* Ba2RuH6 (Fm-3m), (331) face, 2 H termination above BaH, from the bulk band edges: DFT-r2SCAN valence band maximum below the vacuum level 3.54 eV
* FeCrO3 (R-3), (01-12) face, 2 O termination above Fe, from the bulk band edges: r2SCAN+U valence band maximum below the vacuum level 5.65 eV
* C5H10CuO6 (P21), (100) face, H (out of CuH2) termination above O (out of CO), H (out of HO), O (out of HO), HO, C (out of CO), O, H, CuH (out of CuH2) and H, from the bulk band edges: r2SCAN+rVV10 valence band maximum below the vacuum level 5.91 eV
* Li7NbO6 (R3), (0001) face, 3 Li termination above 3 O and Li, from the bulk band edges: DFT-HSE06 valence band maximum below the vacuum level 5.17 eV
* AgP15 (P-1), (1-10) face, P termination above 2 P, 2 P, P and P, from the bulk band edges: DFT-HSE06 valence band maximum below the vacuum level 5.73 eV
* Sr2NiMoO6 (I4/m), (001) surface, ending in NiMoO4 over Sr2O2, from the bulk band edges: r2SCAN+U valence band maximum below the vacuum level 6.39 eV
* BaSnS2 (P21/c), (001) face, S termination above Sn, from the bulk band edges: DFT-HSE06 valence band maximum below the vacuum level 4.61 eV
* pabstite (BaSnSi3O9), (11-20) face, a half layer of Si2O4 termination above O, from the bulk band edges: DFT-r2SCAN valence band maximum below the vacuum level 8.03 eV
* Cu2MgSiSe2S2 (Fmm2), (112) face, MgSiSeS termination above Cu2SeS, from the bulk band edges: DFT-HSE06 valence band maximum below the vacuum level 5.98 eV
* K2VO2F3 (Pnma), (100) face, a half layer of F termination above KF, from the bulk band edges: DFT-HSE06 valence band maximum below the vacuum level 7.18 eV
* Sr2CoGe2O7 (P-421m), (110) face, Sr termination above 2 O, from the bulk band edges: DFT-HSE06 valence band maximum below the vacuum level 4.95 eV
* Mg3Hg2Se5 (I-4m2), (100) face, Mg3Hg2Se5 termination above Mg3Hg2Se5, from the bulk band edges: DFT-HSE06 valence band maximum below the vacuum level 6.11 eV